Relaxed structures from a DFT study of N at the Σ27 (115)[1-10] symmetric tilt grain boundary in fcc Cu

They can include metastable forms and reference structures, such as a clean host or a free molecule. Learned potentials proposed many of the starting structures, and made any amorphous part.

A bicrystal and its third vector (Cu216N), relaxed in r2SCAN:
217
Lattice="7.5851 0 0 0 13.1378 0.0103 -0.0001 0.0196 25.0591" pbc="T T T"
Cu 2.52 7.581 0.286
Cu 5.048 7.582 0.281
Cu 7.576 7.581 0.286
Cu 1.256 2.96 0.717
Cu 3.785 2.957 0.718
Cu 6.312 2.957 0.718
Cu 1.256 5.521 1.015
Cu 3.784 5.519 1.01
Cu 6.312 5.519 1.01
Cu 2.52 10.7 0.964
Cu 5.048 10.704 0.96
Cu 7.577 10.7 0.964
Cu 1.256 12.782 1.398
Cu 3.782 12.784 1.395
Cu 6.314 12.784 1.395
Cu 1.255 8.709 2.059
Cu 3.784 8.716 2.052
Cu 6.312 8.716 2.052
Cu 2.519 1.591 2.284
Cu 5.048 1.591 2.288
Cu 7.577 1.591 2.284
Cu 2.521 4.096 2.636
Cu 5.048 4.096 2.636
Cu 7.575 4.096 2.636
Cu 2.522 6.68 3.025
Cu 5.048 6.684 3.02
Cu 7.574 6.68 3.025
Cu 1.255 10.968 3.093
Cu 3.785 10.971 3.095
Cu 6.31 10.971 3.095
Cu 1.255 0.127 3.819
Cu 3.783 0.13 3.818
Cu 6.313 0.13 3.818
Cu 1.255 2.541 4.233
Cu 3.784 2.544 4.234
Cu 6.312 2.544 4.234
Cu 2.522 9.145 4.195
Cu 5.048 9.143 4.192
Cu 7.574 9.145 4.195
Cu 1.255 4.98 4.611
Cu 3.786 4.981 4.612
Cu 6.309 4.981 4.612
Cu 2.521 11.619 5.166
Cu 5.048 11.624 5.175
Cu 7.574 11.619 5.166
Cu 1.255 7.339 5.261
Cu 3.784 7.343 5.263
Cu 6.311 7.343 5.264
Cu 2.521 0.898 5.815
Cu 5.048 0.894 5.815
Cu 7.575 0.898 5.815
Cu 2.52 3.289 6.236
Cu 5.048 3.277 6.246
Cu 7.575 3.289 6.236
Cu 1.255 9.858 6.265
Cu 3.787 9.862 6.273
Cu 6.308 9.862 6.273
Cu 2.522 5.672 6.679
Cu 5.047 5.672 6.682
Cu 7.572 5.672 6.679
Cu 1.255 12.355 7.234
Cu 3.781 12.364 7.262
Cu 6.313 12.364 7.262
Cu 2.519 8.088 7.35
Cu 5.047 8.093 7.357
Cu 7.575 8.088 7.35
Cu 1.255 1.606 7.864
Cu 3.781 1.593 7.884
Cu 6.313 1.593 7.884
Cu 1.255 4.029 8.243
Cu 3.785 4.032 8.245
Cu 6.309 4.032 8.245
Cu 2.52 10.543 8.349
Cu 7.574 10.543 8.349
Cu 5.047 10.567 8.368
Cu 1.254 6.429 8.678
Cu 3.783 6.445 8.688
Cu 6.311 6.445 8.688
Cu 2.565 13.046 9.43
Cu 7.529 13.046 9.43
Cu 1.254 8.683 9.452
Cu 3.781 8.721 9.459
Cu 6.313 8.721 9.459
Cu 5.047 13.021 9.525
Cu 2.524 2.511 9.856
Cu 5.047 2.479 9.852
Cu 7.57 2.511 9.856
Cu 2.522 4.983 10.195
Cu 5.047 4.969 10.198
Cu 7.571 4.983 10.195
Cu 1.254 10.809 10.541
Cu 3.806 10.945 10.534
Cu 6.288 10.945 10.534
N 1.254 12.704 10.851
Cu 1.254 6.86 11.15
Cu 3.79 6.875 11.142
Cu 6.303 6.875 11.142
Cu 3.812 1.152 11.552
Cu 6.282 1.152 11.552
Cu 2.524 8.917 11.622
Cu 5.047 8.946 11.613
Cu 7.57 8.917 11.622
Cu 1.254 1.302 11.669
Cu 3.779 3.648 11.784
Cu 6.314 3.648 11.784
Cu 1.254 3.707 11.806
Cu 2.539 12.193 12.286
Cu 5.047 12.204 12.266
Cu 7.554 12.193 12.286
Cu 5.047 5.56 12.841
Cu 2.528 5.584 12.854
Cu 7.566 5.583 12.854
Cu 3.781 10.223 13.243
Cu 6.312 10.223 13.243
Cu 1.254 10.191 13.263
Cu 5.047 2.549 13.535
Cu 2.52 2.57 13.549
Cu 7.574 2.57 13.549
Cu 1.254 7.639 13.575
Cu 3.788 7.645 13.568
Cu 6.306 7.645 13.568
Cu 3.781 0.443 13.942
Cu 6.313 0.443 13.942
Cu 1.254 0.451 13.989
Cu 1.254 4.53 14.667
Cu 3.785 4.518 14.665
Cu 6.309 4.518 14.665
Cu 2.522 11.606 14.811
Cu 5.047 11.61 14.815
Cu 7.572 11.606 14.811
Cu 2.521 9.098 15.182
Cu 5.047 9.107 15.177
Cu 7.573 9.098 15.182
Cu 2.522 6.542 15.602
Cu 5.047 6.539 15.602
Cu 7.572 6.542 15.602
Cu 1.254 2.243 15.672
Cu 3.785 2.233 15.66
Cu 6.309 2.233 15.66
Cu 1.254 13.063 16.372
Cu 3.785 13.067 16.362
Cu 6.308 13.067 16.362
Cu 2.522 4.048 16.784
Cu 5.047 4.047 16.786
Cu 7.573 4.048 16.784
Cu 1.255 10.659 16.772
Cu 3.783 10.661 16.78
Cu 6.311 10.661 16.78
Cu 1.255 8.233 17.173
Cu 3.784 8.236 17.171
Cu 6.311 8.236 17.171
Cu 2.521 1.564 17.731
Cu 5.047 1.566 17.733
Cu 7.573 1.564 17.731
Cu 1.255 5.871 17.812
Cu 3.783 5.87 17.816
Cu 6.312 5.87 17.816
Cu 2.521 12.294 18.369
Cu 5.047 12.297 18.374
Cu 7.574 12.294 18.369
Cu 1.255 3.32 18.839
Cu 3.784 3.321 18.844
Cu 6.311 3.321 18.844
Cu 2.517 9.916 18.797
Cu 5.048 9.918 18.798
Cu 7.577 9.916 18.798
Cu 2.519 7.531 19.239
Cu 5.048 7.534 19.235
Cu 7.576 7.531 19.239
Cu 1.255 0.818 19.813
Cu 3.783 0.819 19.818
Cu 6.312 0.819 19.817
Cu 2.517 5.109 19.89
Cu 5.048 5.11 19.889
Cu 7.578 5.109 19.89
Cu 1.255 11.601 20.441
Cu 3.782 11.602 20.444
Cu 6.313 11.602 20.444
Cu 1.255 9.168 20.812
Cu 3.784 9.168 20.809
Cu 6.312 9.168 20.809
Cu 2.519 2.615 20.906
Cu 5.048 2.613 20.908
Cu 7.577 2.614 20.905
Cu 1.255 6.754 21.235
Cu 3.784 6.753 21.233
Cu 6.312 6.753 21.233
Cu 1.255 4.46 21.974
Cu 3.783 4.459 21.97
Cu 6.312 4.459 21.97
Cu 2.518 0.165 22.057
Cu 5.048 0.166 22.058
Cu 7.578 0.165 22.057
Cu 2.518 10.714 22.414
Cu 5.048 10.715 22.412
Cu 7.578 10.714 22.414
Cu 2.521 8.214 22.761
Cu 5.048 8.215 22.758
Cu 7.575 8.214 22.761
Cu 1.255 2.21 23.042
Cu 3.783 2.208 23.044
Cu 6.313 2.208 23.044
Cu 1.256 6.282 23.666
Cu 3.785 6.281 23.663
Cu 6.312 6.281 23.663
Cu 2.52 4.207 24.11
Cu 5.048 4.205 24.107
Cu 7.576 4.207 24.11
Cu 1.255 12.113 24.056
Cu 3.784 12.115 24.052
Cu 6.312 12.115 24.052
Cu 1.255 9.567 24.333
Cu 3.784 9.57 24.329
Cu 6.312 9.57 24.329
Cu 2.518 1.033 24.783
Cu 5.048 1.033 24.785
Cu 7.578 1.033 24.783
